Calculated properties

Q: What does rev-vdW-DF2 on r2SCAN+rVV10 geometries give for one Ar atom in SiO2 with an amorphous structure (remark: not checked against measurements; a learned potential made the glass)?
A: The solution energy E_sol at the lowest-energy site (gas-phase reference, negative = bound, median over 5 simulation cells) is -0.22 eV.